Calculated properties

Crystal	Space group	System	Theory	Remark	Result
La4Bi3Te	No. 13	+1% biaxial strain in (100), no Poisson relaxation	MACE-MPA-0 (machine-learned potential)	-	energy relative to the unstrained structure 2.469 meV atom⁻¹; half-trace of the in-plane stress tensor (compression negative) 1.069 GPa
CdGeCl4	No. 12	-	LDA	-	cell volume per atom 23.5 A^3/atom
Lu2Pt2O7	No. 227	biaxially strained by -1.2% in the (111) plane	PBEsol	-	onset energy of strong light absorption (abs. coeff. 10/μm) 2.913 eV; reflectance R at λ = 589 nm 26.31 %; real part of the complex refractive index at 589 nm 3.106; extinction coefficient k at 589 nm 0.052; real part of the complex refractive index at 193 nm 1.910; extinction coefficient k at 193 nm 1.273
CrBO4	I-4	-	BLYP	-	maximum site-projected spin moment 0.944 Bohr magnetons
LaCoNb2O7Br	No. 123	biaxially strained by +0.75% in the (001) plane	HSEsol	-	magnetization M 0.25 Bohr magnetons per atom
ordered Ba0.5Sr0.5PbS2	No. 10	-	PET-MAD-S 1.6 (machine-learned potential)	without LO-TO splitting	top zone-centre optical mode 249 cm-1
Mg5BeS3Se3	No. 156	-	SCAN	doubtful: it includes the strain energy of another functional's geometry	formation enthalpy -1.44 eV per atom
K2MnCl4Br2	No. 139	-	PBEsol+SOC	-	maximum site-projected spin moment 2.878 Bohr magnetons; largest absolute orbital contribution to an atom's magnetic moment 0.005 Bohr magnetons
Ca4PtAg	No. 15	biaxially strained by +2.4% in the (001) plane	r2SCAN	-	cell volume per atom 31.0 A^3/atom
PdSe	Fm-3m	-	r2SCAN	-	mean density of states in a window of roughly ±0.2 eV centred on EF 0.546 states/eV per atom; average vF 9.699 10⁵ m/s
BaZnGa2	No. 63	-	r2SCAN	-	bulk modulus B0 44 GPa
Ta2Nb3Ag	Cmmm	-	MACE-MPA-0 (machine-learned potential)	-	VRH shear modulus G 32.98 GPa; modulus of elasticity (Hill average) 92.28 GPa; ν (Hill average) 0.399; aggregate compressional wave velocity VP 4.137 km/s; polycrystalline transverse sound velocity 1.696 km/s; θD from the mean sound velocity 217.8 K
Nb4Al3	No. 139	biaxially strained by -3% in the (001) plane	mTASK	-	theoretical energy band gap 0.00 eV
Pt2AgIn4	No. 166	-	PBEsol	-	single-crystal elastic constant C33 155.3 GPa; single-crystal elastic constant C44 32.17 GPa; ν (Hill average) 0.386; aggregate compressional wave velocity VP 3.385 km/s; polycrystalline transverse sound velocity 1.457 km/s; θD from the mean sound velocity 176.2 K
BaSn3O4	No. 190	-	DD-PBE0	-	theoretical energy band gap 2.74 eV
Ru8Si	No. 139	-	r2SCAN	-	mean density of states in a window of roughly ±0.2 eV centred on EF 0.884 states/eV per atom